[DFT (r2SCAN)] monoclinic Mg6AuZn5 (space group P2/m): interband ε2 (3 eV) = 8.3, interband ε2 (5 eV) = 1.7
[DFT (r2SCAN)] Sr3Pd4P4 (space group Pmmm): interband ε2 (3 eV) = 7.9, interband ε2 (5 eV) = 5.7